Q: What does r2SCAN with spin–orbit coupling give for CB electrons in lead monosulfide (space group Cmcm, no. 63) (remark: The undoped crystal's own electrons and holes change the coefficient by 10 μV/K or more up to 10¹⁸ per cm³ at 900 K, and the second set's often at heavier doping and lower temperature too. Those values hang on the gap, and on giving electrons and holes the same relaxation time. r2SCAN usually makes a gap too narrow. HSE06 gives these bands a gap of 1.29 eV)?
A: The Seebeck coefficient at 600 K (doping 1e+18 per cm³) is -630 μV/K, the Seebeck coefficient at 600 K (doping 1e+19 per cm³) is -433 μV/K, the Seebeck coefficient at 600 K (doping 1e+20 per cm³) is -244 μV/K and the Seebeck coefficient at 600 K (doping 1e+21 per cm³) is -89 μV/K.